DFT results

Compound  Space group  System  Theory  Conduction band minimum below the vacuum level [eV]
yttrium tantalate (YTaO₄)  P2₁, #4  (100)-oriented surface, 15.3 Å film  DFT (LDA)  4.30